Formula & Space group & System & expt. & Method & Remark & Result \\
\hline
PtZrHfSe$_6$ & P3m1, no. 156 & strained +3.38% in shear between [11-20] and [1-100] & - & rVV10 & - & electronic density of states near the Fermi level (within about 0.2 eV) 0.101 states/eV per atom; strain energy E$_s$ 3.920 meV per atom; shear component of the stress tensor 1.501 GPa \\
V3Re5 & P4/mmm & - & - & HSE06 hybrid DFT & - & electronic density of states near the Fermi level (within about 0.2 eV) 0.490 states/eV per atom; Hill shear modulus 185.2 GPa; Hill-averaged Young's modulus 470.8 GPa; elastic constant C$_{11}$ 606.4 GPa; elastic constant C$_{12}$ 203.0 GPa; elastic constant C$_{13}$ 217.8 GPa \\
V$_2$CdTe$_4$ & C2/m, no. 12 & - & - & r²SCAN+rVV10 & - & electronic density of states near the Fermi level (within about 0.2 eV) 0.165 states/eV per atom; electron spin polarization in an energy window around E$_F$ 70.46 %; largest local spin magnetic moment μ$_{spin}$ 2.207 μ_B \\
NbZrHfTe$_6$ & P3m1, no. 156 & (0001) plane strained biaxially by -0.8% & - & HSE03 & - & electronic density of states near the Fermi level (within about 0.2 eV) 0.386 states/eV per atom \\
Mo$_5$Al & Cmmm, no. 65 & - & - & r²SCAN+SOC & - & electronic density of states near the Fermi level (within about 0.2 eV) 0.569 states/eV per atom \\
vanadium sesquioxide (V$_2$O$_3$) & Immm, no. 71 & - & - & HSE06 hybrid DFT & - & electronic density of states near the Fermi level (within about 0.2 eV) 0.072 states/eV per atom \\
Ti4GaSn & P-6m2 & -3% biaxial strain in the (11-20) plane & - & HSE06 hybrid DFT & - & electronic density of states near the Fermi level (within about 0.2 eV) 0.608 states/eV per atom; strain energy E$_s$ 26.83 meV per atom; avg. in-plane stress (+ = tension) -9.040 GPa \\
Cu3Au-type MnNi$_3$ & - & - & ordered moment = 3.2 μB (for Mn, ordered alloy) & MGGAC & - & electronic density of states near the Fermi level (within about 0.2 eV) 0.426 states/eV per atom; electron spin polarization in an energy window around E$_F$ -31.99 %; largest local spin magnetic moment μ$_{spin}$ 3.683 μ_B \\
CaYIr2Ga & Imm2 & +3% shear strain between [001] and [100] & - & DFT (PBEsol) & - & electronic density of states near the Fermi level (within about 0.2 eV) 0.539 states/eV per atom; strain energy E$_s$ 2.627 meV per atom; shear component of the stress tensor 1.415 GPa \\
lutetium monosilicide (LuSi) & Cmcm, no. 63 & - & - & optB88-vdW & - & electronic density of states near the Fermi level (within about 0.2 eV) 0.457 states/eV per atom; mean Fermi velocity ⟨v$_F$⟩ 4.939 10⁵ m/s \\
RhAuMnHf & F-43m, no. 216 & - & - & OFR2 & - & electronic density of states near the Fermi level (within about 0.2 eV) 0.651 states/eV per atom; mean Fermi velocity ⟨v$_F$⟩ 5.411 10⁵ m/s; electron spin polarization in an energy window around E$_F$ -18.28 %; largest local spin magnetic moment μ$_{spin}$ 3.957 μ_B \\
Ba2Ca3Ge & R-3m & - & - & SCAN+rVV10 & doubtful: the average over energy may be far from the value at the Fermi level itself, and can even change the other way & electronic density of states near the Fermi level (within about 0.2 eV) 0.893 states/eV per atom \\